Simulation summary

## Hg2 Mg3 S1 Te4 (No. 160)
PET-OMat-S (machine-learned potential) results
lowest optical phonon at the zone centre (negative if imaginary): 16.40 cm⁻¹

## Ca1 O6 Pb1 Sn2 (No. 225)
SevenNet-l3i5 (machine-learned potential) results
lowest optical phonon at the zone centre (negative if imaginary): -215.4 cm⁻¹

## Mg2SiSe4 (Fd-3m)
PBEsol results
lowest optical phonon at the zone centre (negative if imaginary): 63.75 cm⁻¹

## O1 Si1 Ti3 (No. 221)
PBEsol results
lowest optical phonon at the zone centre (negative if imaginary): 155.7 cm⁻¹

## Al1 Ga1 P1 Sb1 (No. 115)
PBEsol results
lowest optical phonon at the zone centre (negative if imaginary): 54.20 cm⁻¹

## hcp nickel (No. 194)
MACE-MPA-0 (machine-learned potential) results
lowest optical phonon at the zone centre (negative if imaginary): 135.1 cm⁻¹

## Fe3 Mn13 (No. 38)
SevenNet-0 (machine-learned potential) results
lowest optical phonon at the zone centre (negative if imaginary): 90.86 cm⁻¹

## CuPt-ordered Ga2PAs
LDA results
lowest optical phonon at the zone centre (negative if imaginary): 69.27 cm⁻¹

## Hg3 Mg5 S7 Se1 (No. 156)
PET-MAD-S 1.6 (machine-learned potential) results
lowest optical phonon at the zone centre (negative if imaginary): 18.20 cm⁻¹

## Al2 In1 P2 Sb1 (No. 8)
PET-OMAD-S (machine-learned potential) results
lowest optical phonon at the zone centre (negative if imaginary): 63.46 cm⁻¹

## Hg1 Pb1 Se1 Te1 (No. 99)
PET-OMat-S (machine-learned potential) results
lowest optical phonon at the zone centre (negative if imaginary): -44.40 cm⁻¹

## Ba3 Ca1 Te4 (No. 123)
PET-OMat-S (machine-learned potential) results
lowest optical phonon at the zone centre (negative if imaginary): 29.44 cm⁻¹

## hcp gold
r2SCAN results
lowest optical phonon at the zone centre (negative if imaginary): 34.30 cm⁻¹

## P2S3 (diphosphorus trisulfide) (No. 62)
PET-OMat-S+D3(BJ) (machine-learned potential) results
lowest optical phonon at the zone centre (negative if imaginary): -65.10 cm⁻¹

## Ti2MnRh2AuGa2 (P-4m2)
PET-OMat-S (machine-learned potential) results
lowest optical phonon at the zone centre (negative if imaginary): 88.47 cm⁻¹

## C2H6O6 (No. 14)
HSE06+D3 results
lowest optical phonon at the zone centre (negative if imaginary): 65.19 cm⁻¹

## Be1 Mg4 Te5 (No. 82)
r2SCAN results
lowest optical phonon at the zone centre (negative if imaginary): 65.87 cm⁻¹

## rock-salt indium nitride (No. 225), biaxially strained by -2.4% in the (001) plane, cell otherwise fixed
PBEsol results
lowest optical phonon at the zone centre (negative if imaginary): 257.1 cm⁻¹

## Pb2Lu2O5 (P4/mmm)
HISS+SOC results
lowest optical phonon at the zone centre (negative if imaginary): -144.7 cm⁻¹

## Mg1 Mn5 Te6 (No. 156)
SevenNet-0 (machine-learned potential) results
lowest optical phonon at the zone centre (negative if imaginary): 10.89 cm⁻¹

## As1 In1 Te1 Zn1 (No. 160)
PET-OMAD-S (machine-learned potential) results
lowest optical phonon at the zone centre (negative if imaginary): 38.31 cm⁻¹

## Ca1 Cd1 O1 S1 (No. 186)
PBEsol+D3(BJ) results
lowest optical phonon at the zone centre (negative if imaginary): 49.95 cm⁻¹

## Y3ScGeBiSe2 (Pm)
HSE06 results
lowest optical phonon at the zone centre (negative if imaginary): 73.91 cm⁻¹

## S2 Te5 Zn7 (No. 160)
Stillinger-Weber (force field) results
lowest optical phonon at the zone centre (negative if imaginary): 29.08 cm⁻¹